Computed values

At the LAK ΔSCF on r2SCAN geometries level, an O atom (neighbours Zn at 1.90 Å (which has 3 O), Ga at 1.94 Å (4 O), Zn at 1.98 Å (4 O), In at 2.48 Å (6 O)) in low-density a-InGaZnO4 model with ρ = 4.75 g·cm⁻³ (sample 2, generated by quenching, no defect introduced) (remark: not checked against measurements; a learned potential made the glass) shows a core-level O 1s binding-energy shift (relative to its element's mean in the defect-free film) of 0.48 eV.